ZrGeSi2O8 (space group P2/m), -2% biaxial strain in the (100) plane by rigid-ion Morse (force field) → average volume per atom 9.5 Å³/atom
CuPt-ordered InGaAs2, biaxially strained by +2.4% in the (0001) plane by PBEsol → strain energy E_s 10.73 meV/atom, direction-averaged in-plane stress σ_ip (positive for tension) 2.784 GPa
IrNi3Si8 (space group #65) by PBE → computed bandgap energy 0.00 eV
BiGaO3 (space group #140), cell parameters taken from LuGaO3 by PBE → electron effective mass 0.25 m₀
Al2PAs (space group #160), biaxially strained by +1% in the (0001) plane by GFN1-xTB (tight binding) → strain energy E_s 1.903 meV/atom, direction-averaged in-plane stress σ_ip (positive for tension) 1.395 GPa
Ge5SiC2 (space group #160), biaxially strained by +1% in the (0001) plane by AM05 → DOS within ~0.2 eV of E_F 0.070 states/eV per atom, strain energy E_s 2.074 meV/atom, direction-averaged in-plane stress σ_ip (positive for tension) 1.668 GPa
Ba2BiSbO6 (space group #148), biaxially strained by +0.8% in the (10-10) plane by LDA → computed minimum direct band gap 2.666 eV
Zr2SSe3 (space group #164), P-3m1 ordering, 12% unlike pairs by PBE+D3(BJ) → total energy with respect to the P3m1-ordered phase 2.929 meV/atom
Sn2CGe (space group #8) by PET-OMat-S (machine-learned potential) → shear modulus (VRH average) 34.80 GPa, modulus of elasticity (Hill average) 88.90 GPa
GeBiSb3S7 (space group P3m1) by LDA → harmonic average of the effective mass of holes over crystal directions 0.363 m₀
BaSnNb2O6 (space group #123), ε_biax = -3% in the (001) plane, all other strains zero by SevenNet-0 (machine-learned potential) → strain energy E_s 34.05 meV/atom, direction-averaged in-plane stress σ_ip (positive for tension) -14.02 GPa
SrPbSn2O6 (space group #38) by PBE → distance from tin to the furthest atom in its first coordination sphere 2.112 Å